Computed values

Crystal, Symmetry, System, Theory, Remark, Result
Al(CH3)F* dissociation into AlF* and CH3* on Mo(110), -, -, harmonic transition-state theory on rev-vdW-DF2, "this method missed its lab check on barriers; no saddle, as the path falls straight to the products", "log10(kf/s⁻¹) at 200 °C 12.2; log10(kf/s⁻¹) at 300 °C 12.1; log10(kf/s⁻¹) at 400 °C 12.0; log10 of the reverse rate constant in s⁻¹ at 300 °C, per site at unit coverages 7.2"
tungsten at the Σ9 (114)[1-10] symmetric tilt grain boundary in fcc rhodium, -, area per solute atom of 1.23 nm², DFT (r2SCAN), only its sign was checked against measurements; the host has moments that may be an artifact; the fracture surfaces are metastable, "Rice-Wang strengthening energy per solute atom (positive = strengthening, negative = embrittling), solute in its most stable site on either fracture surface -0.33 eV; ΔW_sep (solute at its lowest-energy fracture-surface site) -0.04 J/m2"
gas-phase reaction Pt(C2H4)(CO)3 → Pt(CO)3 + C2H4, -, -, a collision-limit estimate on r2SCAN-D4//PBE0-D3(BJ), not checked against measurements; at the collision or kT/h limit, log10 of the upper-bound first-order rate constant (s⁻¹) in the high-pressure limit at 200 °C 13.0
the reaction SiH2OC(CH3)(CHC(CH3)(O))* → acac* + SiH2* on Ru(10-15), -, acac: acetylacetonate, optB88-vdW//rev-vdW-DF2, "the same calculation in rev-vdW-DF2 missed its lab check; only an estimate, as no saddle converged", activation energy (Ea) relative to the adsorbed reactant state 0.30 eV
"dissociative electron ionisation of isolated Ni(OH) (products: Ni, OH⁺, 2 e⁻)", -, -, ωB97M-V//ωB97X-D3(BJ), not checked against measurements; the double hybrid and the other functionals disagree, reaction threshold energy from thermochemistry at 0 K 16.42 eV
one Ca atom on free-standing graphene with a six-atom hole (one ring) whose 6 rim atoms each carry one H, -, -, rev-vdW-DF2 on r2SCAN+rVV10 geometries, not checked against measurements, activation energy for penetration of the sheet from the site where it lands 1.51 eV
the reaction Mo(NH)F4* → Mo(HF)NF3* on Mo/N-terminated β-Mo2N(001), -, -, RPBE//rev-vdW-DF2, this method puts whole depositions too far uphill, "reaction energy E_rxn, non-interacting separate adsorbates 1.00 eV"
hexagonal Lu6MoSb2, No. 189, r2SCAN-relaxed structure, PBEsol + Boltzmann transport with a constant relaxation time, "the same calculation in r2SCAN missed its lab check on Hall coefficients for a constant mean free path; without dispersion, so weakly bound layers or chains may lie too far apart; a component's sign depends on the scattering that is assumed; so anisotropic that a polycrystal's value can lie far from the mean", ordinary Hall coefficient for B ∥ a and ωcτ ≪ 1 at 295 K (RH < 0 for electrons) -71.4 ×10⁻¹⁰ m³/C; ordinary Hall resistivity per unit field ρH/B at 295 K for weak B along c (negative for electron-like conduction) -0.057 ×10⁻¹⁰ m³/C; orientationally averaged weak-field ordinary Hall coefficient at 295 K -47.6 ×10⁻¹⁰ m³/C